First-principles data

At the r2SCAN on r2SCAN+rVV10 geometries level, a surface Mo atom (bonded to 10 Mo, and to I of the adsorbate; level with the adsorbate-free surface's top heavy atom; one of 3 alike) beside reacted EtI (split into C2H5 (on Mo) and I (on Mo)) on clean Mo(110) (adsorbed at an areal density of 0.89/nm²) (remark: other products may be lower) shows a ground-state QTAIM charge of Mo of 0.05 e and a Bader atomic charge q(Mo) in the core-hole final state, hole charge counted of -0.38 e.